First-principles data

| Crystal | Case | Functional | Remark | Activation barrier from the adsorbed reactant [eV] |
|---|---|---|---|---|
| reaction Al(N(CH3)2)(iPr-amd)* → Al(N(CH3)2)* + iPr-amd* on Al/Co-terminated CoAl(110) | iPr-amd: N,N'-diisopropylacetamidinate | RPBE//rev-vdW-DF2 | the program warned about an electronic state | 1.59 |